We ran ωB97M-V//ωB97X-D3(BJ) on electron-impact dissociative attachment of RuF₆ gas forming RuF₅ and F⁻ (remark: not checked against measurements) and found that its thermochemical threshold energy at 0 K is -1.79 eV.
When the reaction TiF* + H* → Ti* + HF* on Si-terminated C54-TiSi2(111) is calculated with harmonic transition-state theory on rev-vdW-DF2 (remark: this method missed its lab check on barriers; the saddle is only one stage's, and another may be higher; DFT didn't follow the whole path; the saddle is mainly another motion than the bond's breaking), the log10 of the forward rate constant in s⁻¹ (200 °C, per site at unit coverages) is -9.8, the log10 of the forward rate constant in s⁻¹ (300 °C, per site at unit coverages) is -5.5, the log10 of the forward rate constant in s⁻¹ (400 °C, per site at unit coverages) is -2.5 and the log10 of the backward rate constant in s⁻¹ (300 °C, per site at unit coverages) is 13.0.